{"formula": "TiNi9Ge2", "sg": "P4/mmm", "xc": "the RPA on formation and cohesion (on r2SCAN's orbitals)", "cohesive energy in the random-phase approximation [eV per atom]": 4.53}